According to rev-vdW-DF2, subsurface interstitial F under the Si-terminated ZrSi2(021) surface (axes c < a < b, the most weakly bound atom of an adsorbed layer of 9.8 F atoms/nm² (6 per cell), with the others left on the surface, most stable site 2.58 to 5.16 Å deep) has a lowest of the three vibrational frequencies of F (host atoms fixed) of 184 1/cm, a F vibrational frequency (second highest of three modes, frozen lattice) of 281 1/cm and a frozen-host frequency of the hardest of the three vibrational modes of the fluorine atom of 491 1/cm.

At the rev-vdW-DF2 level, subsurface F_i at the Ni-terminated δ-Ni₂Si(100) surface (axes b < a < c, the most weakly bound atom of an adsorbed layer of 5.7 F atoms/nm² (3 per cell), with the others left on the surface, most stable site 2.15 to 4.3 Å deep) (remark: metastable, as a structure with a displaced host atom lies over 1 eV lower) shows a lowest of the three vibrational frequencies of F (host atoms fixed) of 250 1/cm, a F vibrational frequency (second highest of three modes, frozen lattice) of 317 1/cm and a frozen-host frequency of the hardest of the three vibrational modes of the fluorine atom of 387 1/cm.

At the rev-vdW-DF2 level, the transition-state structure for F diffusing into CoSi₂(110) (Co/Si termination) (the most weakly bound atom of an adsorbed layer of 4.9 F atoms/nm² (4 per cell), with the others left on the surface, between its most stable site on the surface and that up to 2.15 Å deep) shows a F vibrational frequency (lower of two transverse modes, frozen lattice) of 135 1/cm and a higher of the two F vibrational frequencies perpendicular to the path (host atoms fixed) of 328 1/cm.

According to rev-vdW-DF2, subsurface interstitial F under the Al-terminated Al3Ti(110) surface (1.4 F atoms/nm², most stable site up to 2.15 Å deep) has a lowest of the three vibrational frequencies of F (host atoms fixed) of 152 1/cm, a F vibrational frequency (second highest of three modes, frozen lattice) of 163 1/cm and a frozen-host frequency of the hardest of the three vibrational modes of the fluorine atom of 373 1/cm.